PBEsol on HSE06 geometries predicts that a pair made of a Ge-site vacancy and a Sb dopant on a Ge site in argutite (GeO$_2$) (spin-1/2 center with charge -2 and roughly C1 symmetry) has a spin population summed over all Ge atoms of -0.02 electrons, a spin population summed over all O atoms of 1.02 electrons and a spin population summed over all Sb atoms of 0.00 electrons.